## monoclinic HoRb2S4Tm (P2/m, No. 10)
r2SCAN+rVV10 results
electron mass (at 2° from the normal to the ab plane): 0.66 m_e
electron mass (across that direction): 0.48 m_e

## orthorhombic sodium tetrabromogallate (Pnma, No. 62)
r2SCAN+rVV10 results
electron mass (along b): 0.39 m_e
electron mass (along a): 0.70 m_e
electron mass (along c): 0.71 m_e

## rhombohedral NaO6SbTl2 (R3, No. 146)
r2SCAN meta-GGA results
electron mass (in the ab plane): 0.24 m_e
electron mass (along c): 0.26 m_e

## AgCd2AlO4 (I-42m)
r2SCAN meta-GGA results
electron mass (in the ab plane): 0.25 m_e
electron mass (along c): 0.23 m_e

## monoclinic LaMo2O6 (P2_1, No. 4)
r2SCAN+U results
electron mass (along b): 29 m_e
electron mass (at 5° from [101]): 32 m_e

## triclinic C2CuO6Sr (P-1, No. 2)
r2SCAN meta-GGA results
electron mass (at 2° from a): 7.0 m_e

## Bi6TeO12 (R-3)
r2SCAN meta-GGA results
electron mass (in the ab plane): 2.6 m_e
electron mass (along c): 0.52 m_e

## monoclinic Ag2Bi3NaS6 (C2/m, No. 12)
r2SCAN meta-GGA results
electron mass (at 20° from [10−1]): 1.9 m_e
electron mass (across that direction): 0.19 m_e